Calculated properties

Formula	Symmetry	Method	Heat of formation [eV per atom]
NbInF3	Pm-3m, #221	r²SCAN	-1.85